- gas-phase dissociative ionization e⁻ + InMe(NMe3) → In(NMe3)⁺ + CH3 + 2 e⁻: B2GP-PLYP-D3(BJ)//ωB97X-D3(BJ) (remark: not checked against measurements) thermodynamic threshold energy at 0 K 6.89 eV
- CHC(C)O on Cu(111): rev-vdW-DF2 shortest C–Cu bond length between adsorbate and surface 1.90 angstrom, longest C-C bond length in the adsorbate 1.50 angstrom, adsorbate C–H bond length 1.11 angstrom, adsorbate C–O bond length 1.22 angstrom
- monoclinic InGaZnO$_4$ (P2/m), pair made of a N atom occupying an O lattice site and a N atom occupying an O lattice site, Ga/Zn row ordering, q = +3, point group C1: HSE06 at r²SCAN's lattice (remark: further local modes may be missing) N–N bond length at the defect 1.166 angstrom
- adsorbed SiCl on Si-terminated C54-TiSi$_2$(111): rev-vdW-DF2 (remark: this method missed its lab check) E$_{form}$ (ref. SiH$_4$(g), HCl(g), H$_2$(g)) -1.02 eV
- reaction AlClI(g) + e⁻ → AlCl⁻(g) + I(g): r²SCAN-D4//ωB97X-D3(BJ) (remark: not checked against measurements) thermodynamic threshold energy at 0 K 1.59 eV
- Al3Sc, B step (close-packed, with a triangular microfacet) on the (111) surface, L12 structure, unreconstructed, one layer high, from the vicinal (332) surface with terraces 13.3 Å wide, second lowest-energy edge termination in PBEsol at midway chemical potentials, whose least coordinated atom is Sc with 7 neighbours, with 0.33 more Sc atoms per period than the crystal and its terraces would have, mean over the Sc atoms with 9 neighbours within 3.46 Å: PBEsol outward relaxation perpendicular to the vicinal surface relative to the bulk-terminated position -0.02 angstrom, mean signed deviation of bond lengths from their bulk values -0.4 %, centroid of the occupied d-projected DOS with respect to E$_F$ -1.36 eV
- transition state in the aqueous cleavage of the Si-Si bond of Si(SiH3)2(OH)-SiH3 (a cluster model of silicon) by water, no further explicit waters, etchant at 1 mol/L, direct path with no adduct; at this point: Si-O forms, Si-Si breaks and H transfer: ωB97M-V/SMD//B3LYP-D4 bond order (Wiberg) of the Si–Si linkage to the departing fragment 0.26, net atomic charge of the silicon centre from intrinsic atomic orbitals 0.91 e, IAO partial charge of the leaving silicon atom -0.18 e, Wiberg bond index (WBI) for the incipient Si–O bond 0.47
- a-SiCN:H (39 at.% H, Si$_{36}$N$_{22}$C$_{28}$H$_{54}$), reaction Si-C + H2S → Si-SH + H-C of one molecule with one Si-C bond, at one 1.89 Å bond picked for a low transition state and for a low product, with the attacked Si bonded to 1 H, 1 N and 2 C, and the leaving C to 1 H and 3 Si at angles of 90°, 110° and 146° to the bond: transition-state theory on r²SCAN+rVV10 (remark: not checked against measurements; the glass is a bond-switching model; may be several orders of magnitude too high; rough, as the saddle's unstable mode wasn't resolved; no tunnelling or back reaction) log10(k/s⁻¹) at 25 °C, with the molecule already next to the bond -17.0, lg r at 25 °C (reaction frequency r per bond in s⁻¹, gas uptake equilibrated at 1 bar) -17.1
- bare Ir(111) surface, Ga atom (in C2H6Ga; bonded to 2 C, and to 3 Ir of the surface) of the adsorbed product of the step GaMe3 → GaMe2* + Me*, surface coverage 0.98 nm⁻²: r²SCAN ΔSCF on r²SCAN+rVV10 geometries (remark: not checked against measurements; the product may have lower forms) core-level Ga 2p3/2 binding-energy shift (relative to Ga bonded to 3 C in gaseous GaMe3, after adding the adsorbate-free surface's work function) -1.70 eV, initial-state part of the Ga 2p3/2 shift (relative to Ga bonded to 3 C in gaseous GaMe3, after adding the adsorbate-free surface's work function) 1.38 eV, final-state (screening) part of the Ga 2p3/2 shift (relative to Ga bonded to 3 C in gaseous GaMe3, after adding the adsorbate-free surface's work function) -3.08 eV
- free pair of neutral sodium and bismuth atoms, lowest potential curve found, separated-atom asymptote set to zero: scalar-relativistic r²SCAN (remark: not checked against measurements) pair interaction energy at an interatomic distance of 0.6 Å 784.9 eV, pair interaction energy at an interatomic distance of 0.7 Å 471.3 eV, pair interaction energy at an interatomic distance of 0.8 Å 297.8 eV
- HO$_2$⁻-induced Si–O scission in SiF$_3$-OSiH$_3$ (a cluster mimicking SiO$_2$) in aqueous medium via a pathway that preserves the reagent's O–O bond, plus 3 explicit H2O, etchant conc. 1 M, proceeding associatively on a path other than the lowest found: DLPNO-CCSD(T)/CBS//B3LYP-D4 plus ωB97M-V/SMD solvation (remark: this method missed its lab check; rough, as a constrained structure stands in for a saddle) maximum Gibbs energy rise from the reactants or any minimum to a later transition state at 25 °C 76.7 kJ/mol
- monoclinic HfO$_2$, C at an interstitial site, in the energetically most favorable arrangement on its migration route: r2SCAN (remark: a rival form or path lies close; an unsure charge correction; not checked against measurements) defect relaxation volume in charge state +4 at E$_F$ = E$_{VBM}$ 16.0 Å^3, ΔV$_{rel}$ (q = +4, E$_F$ = E$_C$) 19.5 Å^3
- cubic NiAl (Pm$\bar{3}$m), step along [010] on the Al-terminated (100) surface, single-height step on vicinal (201) with 5.7 Å wide terraces, no reconstruction, PBEsol lowest-energy edge at midpoint chemical potentials, minimum coordination number 8 at Al, Al-deficient by 0.5 atoms per repeat unit with respect to the bulk and terraces: RPBE on rescaled PBEsol geometries (remark: such dipoles came out smaller than the few measured ones) step dipole moment per repeat unit (positive when it reduces the work function) -0.165 D
- non-crystalline In-Zn oxide of metal composition In:Zn = 1:1, In atom (bonded to 6 O; 2.82 Å from the defect) at interstitial H (charge -1; as a hydroxyl; nearest metals Zn at 2.5 Å, In at 2.6 Å, In at 2.7 Å, Zn at 2.8 Å and In at 2.8 Å): HSE06 on r²SCAN geometries (remark: such values missed their lab check, which had only other elements; a learned potential made the glass; it may ionize in a larger cell; metals trap two of the electrons, and in HSE06 such forms are almost never as stable as charge +1; includes a lasting rearrangement of the glass) ¹¹⁵In nuclear quadrupole coupling constant (C_Q) -97 MHz
- Mo(NH$_2$)(CO)$_3$* → Mo(NH$_2$)(CO)$_2$* + CO* on the Mo/N-terminated β-Mo$_2$N(001) surface: harmonic transition-state theory on r²SCAN+rVV10//rev-vdW-DF2 (remark: the same calculation in rev-vdW-DF2 missed its lab check on barriers; the surface itself rearranges) log₁₀(k_−1/s⁻¹), reverse step, per site with θ = 1 for each reacting adsorbate, T = 300 °C 3.0
- pristine Ru(0001), reaction SiMe3Cl → C3H8ClSi* + H* (by C-H scission; SiMe3Cl = chlorotrimethylsilane), simulation cell cross-section 1.01 nm²: r²SCAN+rVV10 d$_{TS}$(C–H) of the bond cleaved in the reaction 1.49 angstrom, lower bound on the imaginary frequency along the reaction coordinate at the transition state 992 1/cm, zero-point energy difference between the transition state and the separated reactants -0.18 eV
- the first transition state in the aqueous cleavage of the Hf-O bond of Hf(OH)3-OZr(OH)3 (a cluster model of doped or mixed HfO2) by HF, 3 further explicit waters, etchant at 1 mol/L, a path on which the metal first binds the new group; at this point: Hf-F forms: ωB97M-V/SMD//B3LYP-D4 Wiberg index of the scissile Hf–O bond to the leaving group 0.55, net atomic charge of the hafnium centre from intrinsic atomic orbitals 1.82 e, IAO partial charge of the leaving oxygen atom -0.82 e, Wiberg bond index (WBI) for the incipient Hf–F bond 0.07
- β-Si$_3$N$_4$, N position 2c on the triad axis: HSE06 N–Si interatomic distance (3 closest Si neighbours) 1.73 angstrom, N–Si bond-stretching stiffness for each of the 3 Si atoms closest to N 16.6 eV/Å²
- an O vacancy with added N near the interface of amorphous SiO2 on amorphous InGaZnO4, 0.7 Å into the amorphous InGaZnO4 from interface 2: HSE06 (remark: one site in one model; the glass itself may hold the carrier; this method missed its lab check) (+1/-1) charge transition level above the VBM of amorphous InGaZnO$_4$ 1.91 eV
- addition channel of the gas-phase WO$_2$Cl$_2$ + BCl$_3$ reaction leading to WO(BCl$_2$O)Cl$_3$: r²SCAN-D4//ωB97X-D3(BJ) (remark: not checked against measurements) H(products) − H(reactants) at 298 K -90.6 kJ/mol
- gaseous MoCpMe2⁻, triplet, anion of: (cyclopentadienyl)dimethylmolybdenum: B2GP-PLYP-D3(BJ)//ωB97X-D3(BJ) (remark: the singlet is spin-contaminated, so the true gap may differ much; a ground state's spin is unsure) singlet–triplet electronic energy gap (E$_S$ − E$_T$) 0.18 eV
- gas-phase reaction GeCl3(NHtBu) → GeCl3 + NHtBu: a collision-limit estimate on CCSD(T)//PBE0-D3(BJ) (remark: not checked against measurements) log10(k∞,max/s⁻¹) at 200 °C -17.6, log10(k∞,max/s⁻¹) at 300 °C -11.0, log10(k∞,max/s⁻¹) at 400 °C -6.4
- gamma-InSe (R3m), Ge on Se's site, on the 3a site with 3 In neighbours at a mean 2.65 Å: r²SCAN+rVV10 with HSE06 band edges (remark: a charge may not be stable) double acceptor level (-/2-) above E$_v$ 1.10 eV, double acceptor level (-/2-) below E$_c$ 0.05 eV
- non-crystalline Ga-Zn oxide of metal composition Ga:Zn = 1:1, O atom (neighbours Ga at 1.86 Å (which has 4 O), Ga at 1.91 Å (4 O), Zn at 1.97 Å (3 O); 2.43 Å from the defect) at an O vacancy (charge +1; the missing O was bonded to 1 Ga and 3 Zn; nearest metals Zn at 1.9 Å, Zn at 1.9 Å, Ga at 2.0 Å, Zn at 2.1 Å and Zn at 3.7 Å): HSE06 on r²SCAN geometries (remark: not checked against measurements; a learned potential made the glass; this form is never the stable one in HSE06) ¹⁷O a$_{iso}$ -86.0 MHz, ¹⁷O hyperfine principal value (smallest in magnitude) -76.0 MHz, intermediate-magnitude principal value of the ¹⁷O hyperfine tensor -76.0 MHz, ¹⁷O hyperfine principal value (largest in magnitude) -104 MHz
- tetragonal (P42/nmc) HfO2 with Er on 12.5% of the cation sites and compensating vacancies on 3.12% of the O sites, stress-free, one quasi-random Hf28Er4O62 cell: r²SCAN+rVV10 (remark: the tetragonal cell is distorted, and is tetragonal only on average) volumetric mass density 10.375 g/cm^3, effective polar phonon frequency 244 1/cm
- cation-deficient wurtzite GaN with 2.08% of cation sites vacant to compensate O on 6.25% of anion sites, fully relaxed Ga$_{47}$N$_{45}$O$_3$ supercell: LDA (remark: not checked against measurements) static relative permittivity ε$_r$ normal to c at constant strain 9.52, κ$_{33}$ (static, fixed strain) 10.68
- amorphous Al$_2$O$_3$ with 7.2 F atoms/nm², surface Al atom (bonded to F and 4 O, and to S of the adsorbate; 1.8 Å below the adsorbate-free surface's top heavy atom) beside intact adsorbed H2S, surface coverage 0.90 nm⁻²: PBEsol ΔSCF on r²SCAN+rVV10 geometries (remark: its lab check passed, but had no case like this; one small patch, and a learned potential made the glass; the surface is metastable, as it has a lower form; its calibration, in a metal, may not carry over; a bond of the surface opens) Al 2p3/2 core-level binding energy (CLBE, from the surface's pre-adsorption vacuum level, aligned to one measured peak) 81.42 eV
- OH/H-terminated Si(100)-(2×1) (one of each per dimer, all OH on the same side of the dimer row), loss peak (mostly the O-H stretch of OH bonded to Si) in the infrared difference spectrum (after less before, reacting groups only, field normal to the surface, 20 cm-1 line width) of the step O-H* + Hf(NEtMe)4 → O-Hf(NEtMe)3* + HNEtMe, supercell cross-section 1.2 nm²: r²SCAN+rVV10 (remark: the product may have lower forms) ω$_{harm}$ 3782 1/cm
- t-HfO$_2$ (101) slab in vacuum (P42/nmc, 6 cation layers), indexed on a 3.6 × 3.6 × 5.2 Å cell, bare, doped with 1 La for Hf and 1 interstitial H per 45 Å² cell, dopants in the middle layers: r²SCAN+rVV10 (remark: not checked against measurements; the doped film is only metastable) effective coordination number averaged over La sites 7.8, average La–ligand distance in the first coordination shell 2.431 angstrom, mean QTAIM charge of La 2.16 e, distance between the closest pair of La and H atoms 3.79 angstrom, change in bond vectors far from the dopant atoms (mean) 0.06 angstrom
- dissociation of adsorbed CHCCHCC into adsorbed CCCHCC and H on the Al/Rh-terminated RhAl(110) surface: rev-vdW-DF2 TS C···H distance (bond cleavage) 1.58 angstrom, abs(ν$_{imag}$) at the TS, rigid slab 784 1/cm, net QTAIM charge on the adsorbate in the transition state -1.66 e, ZPE correction to E$_a$,fwd -0.14 eV
- free pair of neutral chlorine and cadmium atoms, lowest potential curve found, separated-atom asymptote set to zero: scalar-relativistic ωB97M-V (remark: not checked against measurements) pair interaction energy at an interatomic distance of 2.2 Å -1.929 eV
- amorphous In-Ga-Zn oxide (In:Ga:Zn = 1:1:2), O atom (neighbours Zn at 1.94 Å (which has 4 O), Zn at 1.97 Å (4 O), Zn at 1.99 Å (4 O), In at 2.25 Å (6 O)), defect-free, quenched sample 3: HSE06 ΔSCF on r²SCAN geometries (remark: not checked against measurements; a learned potential made the glass) O 1s XPS binding energy shift vs. the mean over O atoms in the defect-free film -0.02 eV